Computed values

At the SevenNet-l3i5 (machine-learned potential) level, Fe4AsP (space group Imma) (remark: not the ground state) shows a heat of formation of -0.31 eV per atom.
According to optPBE-vdW, HgCPN (space group P21/m) has a heat of formation of 0.26 eV per atom.
At the DFT-PBEsol level, Ag3AsSe4 (space group P-43m) shows a heat of formation of 0.01 eV per atom.
According to DFT (r2SCAN), TaRh (space group Cmcm) has a heat of formation of -0.48 eV per atom.
According to hybrid DFT (HSE06), Rh3Cu6InSn2 intermetallic (space group C2/m) has a heat of formation of -0.27 eV per atom.
According to SevenNet-l3i5 (machine-learned potential), scandium indium sulfide (ScIn3S6) (space group R3) has a heat of formation of -0.85 eV per atom.
According to hybrid DFT (HSE06), PbSn2S2I2 (space group C2/m) has a heat of formation of -0.54 eV per atom.
According to optPBE-vdW, BiSbSSe2 (space group P3m1) has a heat of formation of -0.37 eV per atom.
At the DFT-PBEsol level, Pt5Ag3 intermetallic (space group R-3m) shows a heat of formation of -0.02 eV per atom.
At the SCAN level, MgRuO4 (space group Pnc2) (remark: doubtful: it includes the strain energy of another functional's geometry) shows a heat of formation of -1.62 eV per atom.
At the PET-OMAD-S (machine-learned potential) level, BaPbC4N4S4 (space group C2) shows a heat of formation of -0.18 eV per atom.
At the hybrid DFT (HSE06) level, Cd3ZnS2Te2 (space group P3m1) shows a heat of formation of -0.67 eV per atom.
At the vdW-DF2 level, Ag2Bi2O2SSe (space group P4mm) shows a heat of formation of -0.73 eV per atom.
According to DFT (r2SCAN), CdAuNaSiS2Se2 (space group P1) has a heat of formation of -0.68 eV per atom.
According to MACE-MPA-0 (machine-learned potential), SnBa2GeO6 (space group P2_1) has a heat of formation of -2.32 eV per atom.
According to mBEEF, Zr4N2AsSb (space group P-6m2) has a heat of formation of -1.34 eV per atom.